1. an adlayer of NH2 on Sc/Si-terminated ScSi(010) (axes c < a < b), 1.16 nm² cell: RPBE//rev-vdW-DF2 (remark: not checked against measurements) mean formation energy per adsorbate at 0.9 per nm², against NH3(g) and H2(g) -1.01 eV, mean formation energy per adsorbate at 3.4 per nm², against NH3(g) and H2(g) -1.00 eV, mean formation energy per adsorbate at 5.2 per nm², against NH3(g) and H2(g) -0.83 eV, mean formation energy per adsorbate at 6.9 per nm², against NH3(g) and H2(g) -0.73 eV
2. layer of adsorbed CN on the Si-terminated PtSi(011) slab (axes labelled so that b < a < c), 1.58 nm² cell: r2SCAN+rVV10//rev-vdW-DF2 (remark: not checked against measurements; the surface itself rearranges; at best metastable in rev-vdW-DF2; a forced packing, past saturation) average formation energy ΔE_form per adsorbed species at 10.8 adsorbates/nm², with gaseous CH4, NH3 and H2 as references 3.40 eV
3. adsorbed H atoms on the Si-terminated RhSi(011) facet, MnP prototype, axis order b < a < c, 1.58 nm² cell: rev-vdW-DF2 (remark: not checked against measurements) mean reaction energy per adsorbate for forming the adlayer from H2(g), at 0.6 nm⁻² -0.29 eV, mean reaction energy per adsorbate for forming the adlayer from H2(g), at 7.6 nm⁻² -0.31 eV, mean reaction energy per adsorbate for forming the adlayer from H2(g), at 10.1 nm⁻² -0.32 eV, mean reaction energy per adsorbate for forming the adlayer from H2(g), at 12.6 nm⁻² -0.23 eV, mean reaction energy per adsorbate for forming the adlayer from H2(g), at 15.2 nm⁻² -0.17 eV, mean reaction energy per adsorbate for forming the adlayer from H2(g), at 17.7 nm⁻² -0.14 eV
4. adlayer of IrCp on Al/Ir-terminated IrAl(110), 1.02 nm² cell: r2SCAN+rVV10//rev-vdW-DF2 (remark: not checked against measurements) E_form per adsorbate (mean, 1.0 nm⁻², reference states Ir(s), CH4(g), H2(g)) 5.96 eV, E_form per adsorbate (mean, 2.0 nm⁻², reference states Ir(s), CH4(g), H2(g)) 6.09 eV, E_form per adsorbate (mean, 2.9 nm⁻², reference states Ir(s), CH4(g), H2(g)) 6.11 eV, E_form per adsorbate (mean, 3.9 nm⁻², reference states Ir(s), CH4(g), H2(g)) 6.18 eV
5. β-Mo2N(001) slab with a layer of F adatoms on its Mo/N-terminated surface, 1.08 nm² cell: RPBE//rev-vdW-DF2 (remark: not checked against measurements; the surface itself rearranges; at best metastable in rev-vdW-DF2; may be far too high, as forms that rebuild the surface were set aside) mean reaction energy per adsorbate for forming the adlayer from F2(g), at 20.4 nm⁻² -2.61 eV
6. an adlayer of atomic I on Al-terminated Al3Ta(110), 1.4 nm² cell: optB88-vdW//rev-vdW-DF2 (remark: not checked against measurements) mean reaction energy per adsorbate for forming the adlayer from I2(g), at 0.7 nm⁻² -1.81 eV, mean reaction energy per adsorbate for forming the adlayer from I2(g), at 1.4 nm⁻² -1.78 eV, mean reaction energy per adsorbate for forming the adlayer from I2(g), at 2.9 nm⁻² -1.74 eV, mean reaction energy per adsorbate for forming the adlayer from I2(g), at 4.3 nm⁻² -1.70 eV, mean reaction energy per adsorbate for forming the adlayer from I2(g), at 5.0 nm⁻² -1.59 eV, mean reaction energy per adsorbate for forming the adlayer from I2(g), at 5.7 nm⁻² -1.51 eV
7. O-adatom-covered TiSi(210) (Si-terminated, axes b < c < a), 0.97 nm² cell: rev-vdW-DF2 (remark: not checked against measurements; the surface itself rearranges; at best metastable in rev-vdW-DF2; may be far too high, as forms that rebuild the surface were set aside) mean reaction energy per adsorbate for forming the adlayer from O2(g), at 19.5 nm⁻² -3.73 eV
8. adsorbed layer of molybdenum atoms on the Si termination of hexagonal-phase MoSi2(10-11), 1.07 nm² cell: r2SCAN+rVV10//rev-vdW-DF2 (remark: not checked against measurements) adlayer formation energy per adsorbate at 0.9/nm², with bulk Mo as the reference state 1.01 eV
9. an adlayer of CHC on Si-terminated TaSi2(10-12), 1.53 nm² cell: RPBE//rev-vdW-DF2 (remark: not checked against measurements) mean formation energy per adsorbate at 0.7 per nm², against CH4(g) and H2(g) 2.82 eV, mean formation energy per adsorbate at 2.6 per nm², against CH4(g) and H2(g) 2.97 eV, mean formation energy per adsorbate at 3.9 per nm², against CH4(g) and H2(g) 2.98 eV, mean formation energy per adsorbate at 4.6 per nm², against CH4(g) and H2(g) 3.18 eV
10. NH/Ni(111), 0.85 nm² cell: r2SCAN+rVV10//rev-vdW-DF2 (remark: not checked against measurements; the surface itself rearranges; lies above a mixture of thinner and denser layers in rev-vdW-DF2) mean formation energy per adsorbate at 10.6 per nm², against NH3(g) and H2(g) 0.21 eV
11. CoAl(110) (Al/Co-terminated) with an acac adlayer, 0.91 nm² cell, acac: acetylacetonate: RPBE//rev-vdW-DF2 (remark: not checked against measurements) average formation energy ΔE_form per adsorbed species at 1.1 adsorbates/nm², with gaseous CH4, H2O and H2 as references 6.08 eV
12. Al adlayer on the Pt(111) surface, 1.29 nm² cell: RPBE//rev-vdW-DF2 (remark: not checked against measurements) adlayer formation energy per adsorbate at 0.8/nm², with bulk Al as the reference state -1.25 eV, adlayer formation energy per adsorbate at 2.3/nm², with bulk Al as the reference state -1.17 eV, adlayer formation energy per adsorbate at 4.7/nm², with bulk Al as the reference state -1.23 eV, adlayer formation energy per adsorbate at 7.0/nm², with bulk Al as the reference state -1.06 eV, adlayer formation energy per adsorbate at 9.3/nm², with bulk Al as the reference state -1.02 eV, adlayer formation energy per adsorbate at 11.7/nm², with bulk Al as the reference state -0.96 eV
13. C(ads) layer on Ni/Si-terminated NiSi(010) (unit cell with b < a < c), 1.16 nm² cell: optB88-vdW//rev-vdW-DF2 (remark: not checked against measurements; the surface itself rearranges; at best metastable in rev-vdW-DF2) mean formation energy per adsorbate at 12.1 per nm², against CH4(g) and H2(g) 2.50 eV, mean formation energy per adsorbate at 13.9 per nm², against CH4(g) and H2(g) 2.65 eV
14. atomic fluorine adsorbed as a layer on Si-terminated CoSi2(111), 1.12 nm² cell: RPBE//rev-vdW-DF2 (remark: not checked against measurements) mean reaction energy per adsorbate for forming the adlayer from F2(g), at 0.9 nm⁻² -3.55 eV
15. SiF on Si-terminated t-WSi2(112), 1.24 nm² cell: optB88-vdW//rev-vdW-DF2 (remark: not checked against measurements; the surface itself rearranges; lies above a mixture of thinner and denser layers in rev-vdW-DF2) average formation energy ΔE_form per adsorbed species at 3.2 adsorbates/nm², with gaseous HF, SiH4 and H2 as references -1.33 eV
16. adlayer of atomic N on N-terminated ε-TaN(10-11), 1.12 nm² cell: r2SCAN+rVV10//rev-vdW-DF2 (remark: not checked against measurements) mean reaction energy per adsorbate for forming the adlayer from N2(g), at 0.9 nm⁻² -1.69 eV, mean reaction energy per adsorbate for forming the adlayer from N2(g), at 3.6 nm⁻² -1.64 eV, mean reaction energy per adsorbate for forming the adlayer from N2(g), at 4.5 nm⁻² -1.31 eV